DFT results

Formula; Space group; Theory; Remark; Result
In3BiS2Te4; R3m; SG4; doubtful: it includes the strain energy of another functional's geometry; heat of formation -0.2 eV atom⁻¹
Zn3Ba3SbAs2H3; R3; r2SCAN+SOC; -; computed direct band gap 1.475 eV
LaCuSeTe; R-3m; GAM; -; heat of formation -0.9 eV atom⁻¹
MgSr2As2; Cmc21; DFT-LDA; -; computed energy gap 1.0 eV